Simulation summary

Task: estimate the r2SCAN+D3(BJ)-ATM result for a (11-20)-oriented cadmium metastannate surface [R3c] (film thickness 8.3 Å) (remark: doubtful: it includes the strain energy of another functional's geometry).
Answer: specific surface energy 1.5 J/m^2

Task: estimate the optPBE-vdW result for a Cu(Zn) center (site 2 of 2) in ordered Cd0.25Hg0.25Zn0.5Se [P1] (substituted fraction x = 1/8) (remark: doubtful: it includes the strain energy of another functional's geometry).
Answer: ΔE_sub 1.5 eV

Task: estimate the MS1 result for ZrRb2Br3Cl3 [Fmm2] (remark: doubtful: the cell and its end members may not have kept one structure).
Answer: ΔH_mix relative to Rb2ZrBr6 (Fm-3m) and Rb2ZrCl6 (Fm-3m) 2.469 meV atom⁻¹

Task: estimate the r2SCAN+rVV10 result for a (11-20)-oriented surface of nickel tin antimonide Ni2SnSb [P-6m2] (film thickness 5.9 Å).
Answer: DOS near EF (about ±0.2 eV) 0.495 states/eV per atom

Task: estimate the vdW-DF2 result for Cd substituting for Ag (next to 12 Ag) in Ag3Cu2 [P4/mmm] (1 in 24) (remark: doubtful: it includes the strain energy of another functional's geometry).
Answer: ΔE_sub -0.1 eV

Q: What does TASK give for a Rh(Hf)^{0} center in Hf2RhAl3 intermetallic [R-3m] (24 atoms per supercell)?
A: The DOS near EF (about ±0.4 eV) is 0.523 states/eV per atom.

Task: estimate the r2SCAN result for a (11-20)-oriented surface of potassium lead phosphide KPbP [P63mc] (film thickness 4.1 Å).
Answer: specific surface energy 0.4 J/m^2

Q: What does HSE06 give for a (100)-oriented surface of iron palladium phosphide FePdP [P4/nmm] (film thickness 10.8 Å)?
A: The net spin moment is 0.8 μB per atom.

Task: estimate the optB88-vdW result for LaPtInGa2 intermetallic [P4/nmm].
Answer: DOS near EF (about ±0.4 eV) 0.437 states/eV per atom

Q: What does HSE06 give for a V(Pt)^{0} center in BaPtIn5 intermetallic [P4/mmm] (28 atoms per supercell, pure elements as reference) (remark: doubtful: it includes the strain energy of another functional's geometry)?
A: The defect formation enthalpy ΔHf is 2.8 eV.

Task: estimate the r2SCAN result for Ta3Mo5 [I4mm].
Answer: formation energy per atom -0.1 eV/atom

Task: estimate the LDA result for the indium lead fluoride In2PbF4 [I4/mmm].
Answer: formation energy per atom -2.1 eV/atom

Task: estimate the r2SCAN result for a neutral Ba vacancy in BaPd2SnSb [P4/nmm] (30-atom cell).
Answer: average outward movement of the atoms coordinating the defect site -0.026 Å and largest atomic shift in the host crystal 0.076 Å

Q: What does WC give for a (100) surface slab of strontium platinum zinc germanide SrPt2ZnGe (slab thickness of about 9 Å, indexed in the ordered cell, Pt atoms nearest the surface replaced with Ir)?
A: The calculated band gap is 0.0 eV.

Q: What does r2SCAN+rVV10 give for an Al(Ni) center (site 1 of 3) in magnesium nickel oxide Mg3Ni5O8 [R-3m] (substituted fraction x = 1/10) (remark: not the ground state)?
A: The net μ_spin per cell is 17 μ_B and the maximum atom-resolved spin moment is 1.658 μ_B.

Q: What does HSE06 give for HfRh2Al5 intermetallic [I4/mmm]?
A: The DOS near EF (about ±0.2 eV) is 0.360 states/eV per atom.

Q: What does r2SCAN give for HgAu2SiSTe2Se [Cm]?
A: The hole conductivity effective mass (directional harmonic mean) is 0.343 mₑ.

Task: estimate the PBEsol result for an Au(La)^{0} center (next to 7 Pt) in La4Pt3Au intermetallic [Pmm2] (32 atoms per supercell).
Answer: DOS near EF (about ±0.4 eV) 0.701 states/eV per atom

Task: estimate the HSE06 result for a (10-10)-oriented surface of hafnium iridium aluminum silicide Hf3IrAl3Si2 [P-62m] (film thickness 17.0 Å) (remark: doubtful: it includes the strain energy of another functional's geometry).
Answer: specific surface energy 1.5 J/m^2

Q: What does r2SCAN give for a (010)-oriented surface of Ti6TaIn5 intermetallic [Cmmm] (film thickness 13.1 Å)?
A: The mean distance to the closest neighbouring atom is 2.856 Å, the slab thickness between the outermost nuclei is 11.28 Å and the minimum atomic pair distance r_min is 2.713 Å.

Q: What does r2SCAN give for PbSnAgYS4 [P2/m]?
A: The Hill shear modulus is 27.55 GPa, the E_VRH is 72.61 GPa, the Voigt-Reuss-Hill Poisson ratio ν_VRH is 0.318, the longitudinal wave velocity of the polycrystalline aggregate is 4.243 km/s, the vt (polycrystal) is 2.192 km/s and the Debye characteristic temperature from elastic data is 254.8 K.

Task: estimate the PBEsol result for a (11-20)-oriented NaKPH surface [P3m1] (film thickness 7.4 Å).
Answer: calculated minimum direct band gap 0.614 eV

Q: What does r2SCAN give for a V(In)^{0} center (site 1 of 2) in ordered Y3In0.75Al0.25 [P4/mmm] (32 atoms per supercell)?
A: The DOS near EF (about ±0.4 eV) is 1.319 states/eV per atom.

Task: estimate the MS0 result for the (100) surface of Co4Ni [C2/m] (10.6 Å film).
Answer: DOS near EF (about ±0.2 eV) 0.607 states/eV per atom, spin polarisation near the Fermi level -52.95 % and maximum atom-resolved spin moment 1.904 μ_B

Q: What does r2SCAN+rVV10 give for Si substituting for Al in Ca2MnAlO5 [Cm] (1 in 4)?
A: The DOS near EF (about ±0.4 eV) is 0.034 states/eV per atom, the spin polarisation near the Fermi level is 99.82 %, the net μ_spin per cell is 17 μ_B and the maximum atom-resolved spin moment is 3.608 μ_B.

Q: What does HISS give for a neutral Te interstitial in Cu2Te [C2/m] (24-atom cell)?
A: The DOS near EF (about ±0.4 eV) is 0.179 states/eV per atom.

Task: estimate the HSE06 result for a Pt(Si)^{0} center (site 1 of 3) in yttrium platinum nickel silicide Y2PtNi3Si4 [P-4m2] (30 atoms per supercell, pure elements as reference) (remark: doubtful: it includes the strain energy of another functional's geometry).
Answer: defect formation enthalpy ΔHf 0.9 eV

Q: What does HSE06 give for a neutral O vacancy (3-fold site) in LiFePO4 [Cmcm] (28-atom cell)?
A: The calculated largest energy gap near the Fermi level is 3.159 eV, the calculated ε(lowest unoccupied) − ε(highest occupied) is 3.159 eV, the net μ_spin per cell is 16 μ_B and the maximum atom-resolved spin moment is 3.627 μ_B.

Q: What does HSE06 give for an Ag(Hg) center (next to 1 Se and 3 Te) in Hg2Cd4Se3Te3 [P3m1] (substituted fraction x = 1/6) (remark: doubtful: it includes the strain energy of another functional's geometry)?
A: The ΔE_sub is 0.6 eV.

Q: What does HSE06 give for a (11-20)-oriented surface of LaRuCo2 intermetallic [R3m] (film thickness 8.3 Å)?
A: The calculated band gap is 0.0 eV.

Q: What does PBEsol give for the (010) surface of SrAgCrTe3 [P21/m] (8.4 Å film)?
A: The E_vac − E_VBM is 4.2 eV.

Task: estimate the HSE06 result for a H(i)^{0} center in magnesium lanthanum palladium silicide MgLaPdSi2 [I-4m2] (25 atoms per supercell, pure elements as reference) (remark: doubtful: it includes the strain energy of another functional's geometry).
Answer: defect formation enthalpy ΔHf 0.4 eV